Simulation summary

ordered YCoSi₀.₇₅Ge₀.₂₅ in I4mm by GGA-PBEsol => formation enthalpy -0.8 eV atom⁻¹
ordered Cs₀.₅Li₀.₅CuBr₂ in I222, -1% uniaxial strain along [100] by r²SCAN => computed direct gap Eg,dir 3.073 eV